First-principles data

α-zirconium(IV) sulfate, temperature: 300 | HSE06 | HSE06 lattice thermal conductivity κ_lat in the c direction at 300 K from the phonon Boltzmann equation: 1.13 W/m·K
Zn2SnSiP4 [I-4], temperature: 300 | HSE06 | HSE06 lattice thermal conductivity κ_lat in the c direction at 300 K from the phonon Boltzmann equation: 25.61 W/m·K
CaAs2P [P-1, triclinic], temperature: 300 | HSE06 | HSE06 lattice thermal conductivity κ_lat in the c direction at 300 K from the phonon Boltzmann equation: 4.38 W/m·K
SnIn2ZnO6 [Ibca, orthorhombic], temperature: 300 | HSE06 | HSE06 lattice thermal conductivity κ_lat in the c direction at 300 K from the phonon Boltzmann equation: 5.35 W/m·K
SnCdAg2Se2S2 [C2, monoclinic], temperature: 300 | HSE06 | HSE06 lattice thermal conductivity κ_lat in the c direction at 300 K from the phonon Boltzmann equation: 0.82 W/m·K
AgZn2AlO4 [I-42m], temperature: 300 | HSE06 | HSE06 lattice thermal conductivity κ_lat in the c direction at 300 K from the phonon Boltzmann equation: 5.13 W/m·K
Bi2MgSnO6 [P21/c], temperature: 300 | HSE06 | HSE06 lattice thermal conductivity κ_lat in the c direction at 300 K from the phonon Boltzmann equation: 1.32 W/m·K
SnCdCu2Te2S2 [C2, monoclinic], temperature: 300 | HSE06 | HSE06 lattice thermal conductivity κ_lat in the c direction at 300 K from the phonon Boltzmann equation: 3.98 W/m·K
Lu2Sn2O7 [Fd-3m], temperature: 300 | HSE06 | HSE06 lattice thermal conductivity κ_lat in the c direction at 300 K from the phonon Boltzmann equation: 2.34 W/m·K
V3RbO8 [P21/m, monoclinic], temperature: 300 | HSE06 | HSE06 lattice thermal conductivity κ_lat in the c direction at 300 K from the phonon Boltzmann equation: 0.49 W/m·K
ordered MgSe0.2S0.8 [R-3m, rhombohedral], temperature: 300 | HSE06 | HSE06 lattice thermal conductivity κ_lat in the c direction at 300 K from the phonon Boltzmann equation: 4.61 W/m·K | increase in lattice thermal conductivity on isotopic purification at 300 K (HSE06): 2.46 %
ilmenite-type zinc metastannate [R-3, rhombohedral], temperature: 300 | HSE06 | HSE06 lattice thermal conductivity κ_lat in the c direction at 300 K from the phonon Boltzmann equation: 4.96 W/m·K | increase in lattice thermal conductivity on isotopic purification at 300 K (HSE06): 1.04 %